When perovskite CaZrO3 ((110) film at -2% biaxial strain, space group Pnma, pseudocubic axes a ≤ b) is calculated with PBEsol on r2SCAN+rVV10 geometries (remark: not checked against measurements), the average BEC of O along a is -2.76 e, the mean Born charge of oxygen in the b direction is -2.76 e and the mean cc component of the Born effective charge tensor of O is -2.70 e.